## α-Al2O3 (R-3c), Ga on Al's site next to a vacancy of O, charge +1, spin 1/2, about C1 symmetry
r²SCAN on HSE06 geometries results
remark: this charge is never the stable one
net spin on all the Al atoms: 0.30 electrons
net spin on all the Ga atoms: 0.32 electrons
net spin on all the O atoms: 0.38 electrons

## wurtzite AlN (P63mc), Mo on Al's site, charge 0, spin 1/2, about Cs symmetry
r²SCAN on HSE06 geometries results
remark: the ground state is unsure
net spin on all the Al atoms: 0.05 electrons
net spin on all the Mo atoms: 0.78 electrons
net spin on all the N atoms: 0.17 electrons